Calculated properties

With r2SCAN on r2SCAN+rVV10 geometries, we obtain for intact adsorbed ClF3 on monoclinic HfO<sub>2</sub>(-111) fluorinated to 18.3 F atoms/nm² (coverage 0.76 per nm²) (remark: the surface is metastable, as it has a lower form; partly dissociated, with a bond stretched by over 18%; a bond of the surface opens) an adsorption-induced vacuum level shift ΔE<sub>vac</sub> (relative to the surface without adsorbate) of -0.62 eV.
Calculations on (111) cleavage through a layer of substitutional Al on Cu sites in copper [No. 225] (2.01 Al per nm² or 1 per 9 primitive cells of the plane, neutral cell, cut between atomic planes 2.06 Å apart, with Al on the relaxed surface after cleaving) with r2SCAN yield a partial charge on aluminum from Bader analysis of 1.36 e, a minimum Al-Cu distance of 2.531 angstrom and an Al height above the topmost host atom of 0.09 angstrom.